Computed values

SiH3CH3* dissociation into SiH2CH3* and H* on the Si-terminated (112) surface of tetragonal WSi2 with 16.9 preadsorbed F atoms per nm², 1.24 nm² surface supercell | harmonic transition-state theory on r2SCAN+rVV10//rev-vdW-DF2 (remark: the same calculation in rev-vdW-DF2 missed its lab check on clean surfaces' barriers; the layer has a lower arrangement that the search missed; the surface itself rearranges; counts from the reactant's rearranged layer; the top may be too high, as its layer is in a higher form than the reactant's; may include a further rebuilding of the surface) | log10 of the reaction probability per collision from the gas (300 °C, if the layer doesn't block it) -16.2
W2N (I41/amd), free-standing 0.75 nm thick (101) film, 12 atomic layers, both faces W-terminated and cut 0.94 Å above the next N/W layer | RPBE on rescaled r2SCAN geometries (remark: this method missed its lab check on elements' work functions) | work function 4.18 eV
diamond-cubic germanium (No. 227), In at a substitutional site neighboring a monovacancy, at the measured lattice, charge 0, spin 1/2, about C2h symmetry, nucleus: Ge with 4 Ge at 2.45 to 2.49 Å, 2.49 Å from the atom with the most spin, mean of 2 alike | PBEsol on HSE06 geometries (remark: probably depends on the cell's size; sensitive to the k-mesh) | net spin on the atom (in its Voronoi cell) 0.007 electrons
transition state of the gas-phase reaction CoCp(CO) + Si(OH)3(Si(OH)3) → Co(Si(OH)3)2Cp(CO), triplet path, step 1 of 2; second reactant: a molecular model of an oxygen vacancy, which is an Si-Si bond; surface modeled: silica | ωB97X-V (remark: another of the model's groups binds in the highest saddle, which may lie too low) | magnitude of the imaginary frequency 70 cm-1 | Co-O distance (additional bond between the two reactants) 2.34 Å | Co-O Mayer bond order (additional bond between the two reactants) 0.19 | total Hirshfeld charge on the first reactant's atoms -0.05 e | net spin population on the first reactant's atoms 1.88
layered hexagonal (held flat) AlN with Li on 12.5% of the cation sites and Si on 25% of the cation sites, stress-free, one quasi-random Al30Si12Li6N48 cell | HSE06 on r2SCAN+rVV10 geometries (remark: not checked against measurements) | energy relative to the wurtzite phase 219.6 meV per formula unit
monoclinic HfO2 (P21/c), Ba on Hf's site next to F on O's site, on the O site with 3 Hf neighbours at a mean 2.08 Å, net spin 1 μB at charge 0 and 0 μB at charge -1 | HSE (remark: one charge is never the lowest (negative U); the host also self-traps holes; such barriers missed their lab check, and real ones can be far lower) | Marcus capture barrier (hole capture at charge -1) 0.00 eV
CuAu-I ordered InGaAs2 (P-4m2), Si on In's site next to interstitial H, In and Ga in alternate (001) planes (the real alloy is mostly random), charge 0, Cs symmetry, local vibrational mode: the highest of 5, mainly a stretch of Si-H | RPBE at r2SCAN's lattice | harmonic wavenumber (64-site cell, one k-point) 1868 cm-1
adsorbate-free (111) surface of CoSi2 with Si/Co/Si as its top three atomic layers, surface Si atom (bonded to 3 Co and 2 Si, and to Cl and W of the adsorbate; level with the adsorbate-free surface's top heavy atom; one of 2 alike) beside intact adsorbed WCl5, surface concentration Γ = 0.91 nm⁻² | PBEsol ΔSCF on r2SCAN+rVV10 geometries (remark: its lab check passed, but had no case like this; may be in another magnetic state; at best metastable, as a reacted form is lower) | core-level Si 2p3/2 binding energy (from the Fermi level, calibrated to one measured line) 99.62 eV | core-level Si 2p3/2 binding-energy shift (relative to the substrate's own line) 0.04 eV
isolated Mn adatom at the A-type step (square microfacet) of Au(111) | GGA-PBEsol (remark: the same calculation in r2SCAN+rVV10 missed its lab check on barriers) | hopping barrier on the upper terrace 0.091 eV | hopping barrier along the step's foot 0.573 eV | barrier for descending the step by a hop, from its upper edge 0.402 eV | Ehrlich-Schwoebel barrier by a hop (descent saddle less terrace saddle) 0.296 eV | barrier for descending the step by exchange, from its upper edge 0.051 eV | Ehrlich-Schwoebel barrier by exchange (descent saddle less terrace saddle) -0.055 eV
adsorbed NbBr5 on the silicon-terminated (10-12) surface of NbSi2 already bearing 6.5 CH3 per square nanometer, 1.53 nm² surface supercell | RPBE//rev-vdW-DF2 (remark: the same calculation in rev-vdW-DF2 missed its lab check on clean surfaces; the surface itself rearranges; includes a transfer of charge that depends on the cell, and is probably overstated; it may split as it lands; an adsorbed state may be short-lived; may include a further rebuilding of the surface; it binds differently on the clean surface) | change in adsorption energy from the clean surface (positive if weaker) 1.01 eV
perovskite BaZrO3 with 1 In and 1 Ta both substituting for Zr per 8 formula units, minimum-energy configuration among those sampled, fully optimized, P-1 symmetry, a ≤ b ≤ c in pseudocubic notation | DFT-LDA (remark: the same calculation in r2SCAN+rVV10 missed its lab check; its symmetry isn't settled) | soft-mode frequency along a 109 cm-1 | soft-mode frequency along b 105 cm-1 | soft-mode frequency along c 118 cm-1 | soft-mode share of the ionic permittivity along a 0.56 | soft-mode share of the ionic permittivity along b 0.12 | soft-mode share of the ionic permittivity along c 0.41
H-terminated Si(111), reaction GeCl2(g) + H* → GeHCl2* (insertion in a surface bond) at a surface Si atom, surface cell area 1.15 nm² | RPBE//r2SCAN+rVV10 (remark: not checked against measurements) | activation barrier (from the adsorbed state) 1.29 eV | transition-state energy (relative to the separated reactants) 1.38 eV | reverse barrier 1.42 eV | overall barrier (largest rise from any state to a later one) 1.38 eV